1. Si(100)-(2×1), with one Cl on each dimer atom, C atom (in C7H6O; bonded to 3 C) of reacted benzaldehyde (inserted into a surface Si-Si bond), coverage 0.85 per nm²: r2SCAN+rVV10 (remark: other products may be lower) shortest C–C bond length 1.39 Å, d_max(C–C) 1.50 Å, height relative to the topmost heavy atom of the surface before adsorption 0.9 Å